Calculated properties

NH2-terminated α-cristobalite SiO2(101) (4.9 NH2/nm²), (cyclopentadienyl)tris(dimethylamido)hafnium adsorbed, 1.63 nm² periodic slab model | HSE06-D3(BJ)//r2SCAN+rVV10 (remark: not checked against measurements; the slab has a lower form; the surface is metastable, as it has a lower form) | non-dissociative adsorption energy (negative if bound) -0.95 eV
clean (100)-oriented TiN surface, RuO4 adsorbed on a full inhibitor layer of 1-hexyne (bound by BuCCH → C6H9* + ½ H2; 5.6 per nm²), less one molecule per cell,, 1.78 nm² periodic slab model | rev-vdW-DF2//r2SCAN+rVV10 (remark: not checked against measurements; its electronic state is in doubt; the adsorbed precursor is ionized, so this holds only at about one per cell) | non-dissociative adsorption energy (negative if bound) -0.83 eV
Ru(0001) precovered with one monolayer of H in threefold fcc hollows, tetrakis(ethylmethylamido)hafnium adsorbed, 1.01 nm² periodic slab model | optB88-vdW//r2SCAN+rVV10 (remark: not checked against measurements; crowded by its periodic images) | non-dissociative adsorption energy (negative if bound) -1.42 eV
clean Cu(111) surface, H2 adsorbed on a full inhibitor layer of butyl(dimethylamino)dimethylsilane (bound by SiMe2(nBu)(NMe2) → SiC8H20N* + ½ H2; 1.3 per nm²), 1.48 nm² periodic slab model | RPBE//r2SCAN+rVV10 (remark: r2SCAN+rVV10 missed its lab check on layers' densities and losses) | non-dissociative adsorption energy (negative if bound) 0.03 eV
clean TiSi2(001) with the C54 structure, H2 adsorbed on a full inhibitor layer of trimethoxy(propyl)silane (bound by Si(nPr)(OMe)3 → SiC5H13O2* + CH3O*; 1.3 per nm²), 1.57 nm² periodic slab model | optB88-vdW//r2SCAN+rVV10 (remark: r2SCAN+rVV10 missed its lab check on layers' densities and losses; the slab has a lower form) | non-dissociative adsorption energy (negative if bound) -0.35 eV
distorted bare cubic TaN(100) surface, bis(ethylcyclopentadienyl)ruthenium adsorbed, 1.54 nm² periodic slab model | rev-vdW-DF2//r2SCAN+rVV10 (remark: not checked against measurements; a structure isn't fully relaxed; its electronic state is in doubt; the ideal slab's distortion is peculiar to this cell) | non-dissociative adsorption energy (negative if bound) -0.90 eV
clean W(110) surface, MoCl5 adsorbed on a full inhibitor layer of butylsilane (bound by SiH3(nBu) → SiC4H11* + ½ H2; 4.7 per nm²), 1.48 nm² periodic slab model | optB88-vdW//r2SCAN+rVV10 (remark: not checked against measurements; the adsorbed precursor is ionized, so this holds only at about one per cell) | non-dissociative adsorption energy (negative if bound) -1.36 eV
amorphous Al2O3 with 7.2 OH per nm², WF6 adsorbed on a full inhibitor layer of (dimethylamino)trimethylsilane (bound by SiMe3(NMe2) + H* → SiC3H9* + C2H7N; 2.7 per nm²), 1.11 nm² cell | r2SCAN+rVV10 (remark: not checked against measurements; one patch of a glass that a learned potential made; the slab has a lower form) | non-dissociative adsorption energy (negative if bound) -0.46 eV
hexagonal-phase La2O3(0001) hydroxylated to 10.0 OH groups/nm², bis(ethylcyclopentadienyl)ruthenium adsorbed on a full inhibitor layer of butanethiol (bound by BuSH + OH* → C4H9S* + H2O; 5.8 per nm²), 1.20 nm² periodic slab model | HSE06-D3(BJ)//r2SCAN+rVV10 (remark: not checked against measurements; crowded by its periodic images; the slab has a lower form; the surface has many forms, and lower ones may exist) | non-dissociative adsorption energy (negative if bound) -0.56 eV
clean Pt(111) surface, tetrakis(dimethylamido)hafnium adsorbed on a full inhibitor layer of acetic acid (bound by AcOH → C2H3O2* + ½ H2; 7.2 per nm²), less one molecule per cell,, 1.67 nm² periodic slab model | r2SCAN+rVV10 (remark: not checked against measurements; the inhibitors move aside, over an unknown barrier) | non-dissociative adsorption energy (negative if bound) -1.23 eV
bare a-HfO2, tetrakis(dimethylamido)hafnium adsorbed on a full inhibitor layer of aniline (bound by aniline → C6H6N* + H*; 1.7 per nm²), less one molecule per cell,, 1.19 nm² periodic slab model | r2SCAN+rVV10 (remark: not checked against measurements; one patch of a glass that a learned potential made; the reference layer relaxed to a lower form) | non-dissociative adsorption energy (negative if bound) -3.23 eV
bare Mo(110), MoOF4 adsorbed on a full inhibitor layer of acetic acid (bound by AcOH → C2H3O* + O* + ½ H2; 3.9 per nm²), 1.54 nm² cell | optB88-vdW//r2SCAN+rVV10 (remark: not checked against measurements) | non-dissociative adsorption energy (negative if bound) -1.63 eV
bare TiC(100), tricarbonyl(trimethylenemethane)ruthenium adsorbed, 1.21 nm² cell | optB88-vdW//r2SCAN+rVV10 (remark: not checked against measurements; a lower, reacted state exists) | non-dissociative adsorption energy (negative if bound) -1.49 eV
clean Ta(110) surface, bis(ethylcyclopentadienyl)ruthenium adsorbed, 1.23 nm² periodic slab model | optB88-vdW//r2SCAN+rVV10 (remark: not checked against measurements; the adsorbed molecule has a nearly broken bond) | non-dissociative adsorption energy (negative if bound) -3.80 eV
amorphous Si3N4 with 4.3 NH2 and 4.3 NH per nm², carrying the product of Ru(PhEt)(Et-chd) → Ru(PhEt)* + Et-chd, H2 adsorbed, 1.16 nm² periodic slab model | r2SCAN+rVV10 (remark: not checked against measurements; includes a rearrangement of the surface; one patch of a glass that a learned potential made; the precursor's own reaction is doubtful; the reference surface relaxed to a lower form; the slab has a lower form) | non-dissociative adsorption energy (negative if bound) -0.21 eV
clean Co(0001) surface, tricarbonyl(trimethylenemethane)ruthenium adsorbed on a full inhibitor layer of trimethoxy(propyl)silane (bound by Si(nPr)(OMe)3 → SiC6H15O3* + ½ H2; 1.4 per nm²), 1.47 nm² periodic slab model | rev-vdW-DF2//r2SCAN+rVV10 (remark: not checked against measurements; it binds more strongly between the inhibitors) | non-dissociative adsorption energy (negative if bound) -0.45 eV
amorphous TiO2 with 4.1 OH/nm², TiCl4 adsorbed on a full inhibitor layer of acetylacetone (enol) (bound by Hacac + OH* → C5H7O2* + H2O; 2.0 per nm²), less one molecule per cell,, 1.46 nm² periodic slab model | ωB97M-V//r2SCAN+rVV10 (remark: not checked against measurements; a better pose may have been missed; one patch of a glass that a learned potential made) | non-dissociative adsorption energy (negative if bound) -1.00 eV
hydroxylated monoclinic ZrO2(-111), with 4.5 bridging OH per nm², carrying the product of O-H* + MoO2(acac)2 → O-MoO2(acac)* + Hacac, H2 adsorbed, 1.33 nm² periodic slab model | optB88-vdW//r2SCAN+rVV10 (remark: not checked against measurements) | non-dissociative adsorption energy (negative if bound) -0.17 eV
amorphous MoO3 with 4.1 OH per nm² (a model of molybdenum's native oxide), bis(ethylcyclopentadienyl)ruthenium adsorbed on a full inhibitor layer of pyridine (bound by pyridine → C5H4N* + H*; 2.0 per nm²), less one molecule per cell,, 1.46 nm² cell | rev-vdW-DF2//r2SCAN+rVV10 (remark: not checked against measurements; one patch of a glass that a learned potential made) | non-dissociative adsorption energy (negative if bound) -0.83 eV
Si0.5Ge0.5(100)-(2×1) with the dangling bond of each dimer atom saturated by one Cl, SiCl4 adsorbed, 1.22 nm² periodic slab model | ωB97M-V//r2SCAN+rVV10 (remark: not checked against measurements; one random arrangement of the alloy) | non-dissociative adsorption energy (negative if bound) -0.32 eV
amorphous WO3 with 4.1 OH per nm² (a model of tungsten's native oxide), tetrakis(dimethylamido)hafnium adsorbed on a full inhibitor layer of butylphosphonic acid (bound by BuPO3H2 + OH* → PC4H10O3* + H2O; 1.4 per nm²), less one molecule per cell,, 1.46 nm² cell | rev-vdW-DF2//r2SCAN+rVV10 (remark: not checked against measurements; one patch of a glass that a learned potential made) | non-dissociative adsorption energy (negative if bound) -1.33 eV
Cu2O(100) with 5.6 bridging OH per nm² (a model of copper's native oxide), carrying the product of Mo(cht)(CO)3 → Mo(cht)(CO)2* + CO, H2 adsorbed, 1.43 nm² periodic slab model | r2SCAN+rVV10 (remark: not checked against measurements; the reference surface relaxed to a lower form) | non-dissociative adsorption energy (negative if bound) -0.10 eV